Within r²SCAN+rVV10, a 3-atom Mo cluster on TiN(111), with a full layer of O in the places of the next N, and H on one O in three (remark: an idealized termination; this method missed its lab check; reactions weren't searched for, so a lower one may exist) is found to have an energy of the surface-bond-breaking configuration relative to the lowest-energy intact configuration of -1.98 eV. a 3-atom Mo cluster on Si(111), with one CH3 on each top Si atom was studied in r²SCAN+rVV10 (remark: this method missed its lab check; reactions weren't searched for, so a lower one may exist), where its energy of the surface-bond-breaking configuration relative to the lowest-energy intact configuration equals -2.14 eV. Ir_3 on the (101) surface of α-cristobalite SiO₂ bearing 4.9 F atoms per nm² was studied in r²SCAN+rVV10 (remark: this method missed its lab check; reactions weren't searched for, so a lower one may exist), where its energy of the surface-bond-breaking configuration relative to the lowest-energy intact configuration equals -0.88 eV. Within r²SCAN+rVV10, a 2-atom nickel nucleus on the surface of monolayer MoSe₂ (remark: this method missed its lab check; reactions weren't searched for, so a lower one may exist) is found to have an energy of the surface-bond-breaking configuration relative to the lowest-energy intact configuration of -0.15 eV. W ad-cluster of 2 atoms on a freestanding MoS₂ sheet one layer thick, lacking one in 16 of its top S atoms was studied in r²SCAN+rVV10 (remark: this method missed its lab check; reactions weren't searched for, so a lower one may exist), where its energy of the surface-bond-breaking configuration relative to the lowest-energy intact configuration equals -0.86 eV. Within r²SCAN+rVV10, a 3-atom Rh cluster on Ru(0001), with a quarter layer of O in hcp hollows (2×2) (remark: the slab's magnetism may be an artefact; this method missed its lab check; reactions weren't searched for, so a lower one may exist) is found to have an energy of the surface-bond-breaking configuration relative to the lowest-energy intact configuration of -0.62 eV. Within r²SCAN+rVV10, a 4-atom W cluster on Al(111) (remark: this method missed its lab check; reactions weren't searched for, so a lower one may exist) is found to have an energy of the surface-bond-breaking configuration relative to the lowest-energy intact configuration of -4.39 eV. a 6-atom Ta cluster on hydroxylated α-Al2O3(0001), with 15.3 bridging OH per nm² was studied in r²SCAN+rVV10 (remark: this method missed its lab check; reactions weren't searched for, so a lower one may exist), where its energy of the surface-bond-breaking configuration relative to the lowest-energy intact configuration equals -2.17 eV. Within r²SCAN+rVV10, a 4-atom tungsten cluster supported on monolayer HfS₂ in the 1T phase (remark: this method missed its lab check; reactions weren't searched for, so a lower one may exist) is found to have an energy of the surface-bond-breaking configuration relative to the lowest-energy intact configuration of -3.31 eV. a 6-atom cobalt cluster supported on monolayer PtSe₂ in the 1T phase was studied in r²SCAN+rVV10 (remark: this method missed its lab check; reactions weren't searched for, so a lower one may exist), where its energy of the surface-bond-breaking configuration relative to the lowest-energy intact configuration equals -5.33 eV. Within r²SCAN+rVV10, W6/Ag(111) (remark: this method missed its lab check; reactions weren't searched for, so a lower one may exist) is found to have an energy of the surface-bond-breaking configuration relative to the lowest-energy intact configuration of -1.74 eV. a 5-atom nickel nucleus on the surface of monolayer WSe₂ was studied in r²SCAN+rVV10 (remark: this method missed its lab check; reactions weren't searched for, so a lower one may exist), where its energy of the surface-bond-breaking configuration relative to the lowest-energy intact configuration equals -3.24 eV. Within PBEsol, a 4-atom Ta cluster on bare β-Mo2N(001) (remark: the same calculation in r2SCAN+rVV10 missed its lab check; reactions weren't searched for, so a lower one may exist) is found to have an energy of the surface-bond-breaking configuration relative to the lowest-energy intact configuration of -0.87 eV.